Task: estimate the PBEsol + Landauer transport result for Ta at the Σ7 (21-30)[0001] symmetric tilt grain boundary in hcp Ru (substitutional solute on the Ru site, 1.64 atoms nm⁻²) (remark: the same calculation in r2SCAN missed its lab check on pure metals' clean boundaries; may not be converged).
Answer: additional specific resistance due to the solute 0.060 fΩ m², RA product 0.640 fΩ m², mean electron reflection probability 48.3 % and Landauer conductance per unit area 0.7548 ×10¹⁵ S/m²